formula & system & method & remark & result \\
\hline
Cu(111) (clean surface) & reaction C5H9O2* → C4H9* + CO2 at a full inhibitor layer of pivalic acid (bound by tBuCOOH → C5H9O2* + ½ H2; 3.4 per nm²), 1.48 nm² supercell & RPBE//r²SCAN+rVV10 & r2SCAN+rVV10 missed its lab check on layers' densities and losses & activation barrier 3.31 eV; reaction energy (to the separated products) 0.39 eV \\
W(110) surface covered by half a monolayer of oxygen on triply coordinated sites in a (2×1) pattern & reaction Ru(tmm)(CO)3 → Ru(tmm)(CO)2* + CO* (Ru(tmm)(CO)3 = tricarbonyl(trimethylenemethane)ruthenium) at a full inhibitor layer of (dimethylamino)trimethylsilane (bound by SiMe3(NMe2) → SiC3H9* + C2H6N*; 1.2 per nm²), less one molecule per cell,, lateral cell area 1.70 nm², under 10 Pa of gas & transition-state theory on optB88-vdW//r²SCAN+rVV10 & not checked against measurements; from a constrained structure, not a true saddle; other bonds change too; the top may be a constrained point on the way into the layer; with estimated vibrations & log10 of the rate constant of the reaction from the adsorbed state in s⁻¹ (250 °C) 5.6; log10 of the reverse rate constant in s⁻¹ (250 °C) 11.3; log10 of the forward rate per site in s⁻¹, ignoring the reverse reaction (250 °C) -0.5 \\
non-crystalline SiO2 with 4.1 surface OH groups per square nanometer & reaction O-H* + TiBr4 → O-TiBr3* + HBr at a full inhibitor layer of (dimethylamino)trimethylsilane (bound by SiMe3(NMe2) + H* → SiC3H9* + C2H7N; 2.8 per nm²), less one molecule per cell,, lateral cell area 1.45 nm², under 10 Pa of gas & transition-state theory on HSE06-D3(BJ)//r²SCAN+rVV10 & not checked against measurements; one patch of a glass that a learned potential made; the slab has a lower form; with estimated vibrations & log10 of the net rate per site in s⁻¹, ignoring competing reactions (250 °C) -1.2; log10 of the net rate per site in s⁻¹, ignoring competing reactions (400 °C) -1.0; log10 of the net rate per site in s⁻¹, ignoring competing reactions (550 °C) -0.9 \\
bare TiN(100) & reaction Mo(CO)6 → Mo(CO)5* + CO* at a full inhibitor layer of aniline (bound by aniline → C6H6N* + ½ H2; 4.5 per nm²), 1.78 nm² cell & optB88-vdW//r²SCAN+rVV10 & not checked against measurements; from a constrained structure, not a true saddle; the inhibitors move aside, over an unknown barrier & transition-state energy (relative to the separated reactants) 3.83 eV; activation barrier (from the adsorbed state) 4.26 eV; shift of the transition-state energy by the inhibitor (inhibited less uninhibited surface, each at its best site) 4.65 eV \\
bare cubic TaN(100), distorted & tetrakis(dimethylamido)hafnium adsorbed on a full inhibitor layer of ethanol (bound by EtOH → C2H5O* + ½ H2; 7.8 per nm²), 1.54 nm² supercell & rev-vdW-DF2//r²SCAN+rVV10 & not checked against measurements; its electronic state is in doubt; the ideal slab's distortion is peculiar to this cell & molecular adsorption energy (negative if bound) -0.50 eV \\
aminated monoclinic HfO2(001), with 3.8 bridging NH2 and 3.8 bridging OH per nm² & reaction [C6H6N]* + MoO2Cl2 → Cl* + [C6H6N]MoO2Cl at a full inhibitor layer of aniline (bound by aniline + NH2* → C6H6N* + NH3; 3.8 per nm²), less one molecule per cell,, 1.06 nm² cell & r²SCAN+rVV10 & not checked against measurements; the slab has a lower form & reaction energy (from the separated reactants to the separated products) 0.54 eV \\
Ru(0001) (clean surface) & reaction Ru(acac)3 → Ru(acac)2* + acac* (Ru(acac)3 = tris(acetylacetonato)ruthenium) at a full inhibitor layer of bis(dimethylamino)dimethylsilane (bound by SiMe2(NMe2)2 → SiC6H17N2* + ½ H2; 1.9 per nm²), 1.57 nm² supercell & rev-vdW-DF2//r²SCAN+rVV10 & not checked against measurements; a structure isn't fully relaxed; a surface atom is drawn up, over an unknown barrier; from a constrained structure, not a true saddle & transition-state energy (relative to the separated reactants) 4.86 eV; activation barrier (from the adsorbed state) 5.80 eV; shift of the transition-state energy by the inhibitor (inhibited less uninhibited surface, each at its best site) 7.98 eV \\
Si-H/NH-terminated β-Si3N4(0001) (6.0 and 6.0 nm⁻², respectively) & reaction Si-H* + HfCp(NMe2)3 → Si-Hf(C5H5)(NMe2)2* + HNMe2 (HfCp(NMe2)3 = (cyclopentadienyl)tris(dimethylamido)hafnium), 1.50 nm² supercell & r²SCAN+rVV10 & - & length of the new Hf-Si bond in the product 2.83 Å \\
H-terminated Si0.5Ge0.5(100)-(2×1) (one H per dimer atom) & reaction Ge-H* + SiCl4 → Ge-Cl* + SiHCl3, 1.22 nm² supercell & r²SCAN+rVV10 & one random arrangement of the alloy & length of the new Ge-Cl bond in the product 2.19 Å \\
hydroxylated wurtzite ZnO(0001), with 5.6 bridging OH per nm² & MoO2Cl2 adsorbed on a full inhibitor layer of aniline (bound by aniline + OH* → C6H6N* + H2O; 4.9 per nm²), 1.44 nm² cell & r²SCAN+rVV10 & the polar slab has an unscreened field & shortest distance from the molecule's Mo to an inhibitor's H 3.03 Å; height of the precursor's Mo above the undisturbed layer's top heavy atom 2.4 Å; net Bader charge of the adsorbed molecule -0.04 e \\
bare RuO2(110) & reaction HfCl4 → HfCl3* + Cl*, 1.18 nm² cell & r²SCAN+rVV10 & r2SCAN+rVV10's magnetism here may be an artefact & Hf-Cl distance at the transition state (a bond that the reaction breaks) 2.70 Å; lower bound on the transition state's imaginary frequency 82 cm-1; zero-point correction to the transition-state energy (relative to the separated reactants) 0.02 eV \\
amorphous MoO3, OH coverage 4.1 nm⁻² (native MoOx model) & bis(ethylcyclopentadienyl)ruthenium adsorbed on a full inhibitor layer of ethanol (bound by EtOH + OH* → C2H5O* + H2O; 3.4 per nm²), 1.46 nm² supercell & transition-state theory on optB88-vdW//r²SCAN+rVV10 & not checked against measurements; its electronic state is in doubt; one patch of a glass that a learned potential made; with estimated vibrations & Arrhenius activation energy of molecular desorption (250 °C) 1.26 eV; log10 of the rate constant of molecular desorption in s⁻¹ (150 °C) 3.2; log10 of the rate constant of molecular desorption in s⁻¹ (250 °C) 6.1; log10 of the rate constant of molecular desorption in s⁻¹ (350 °C) 8.0 \\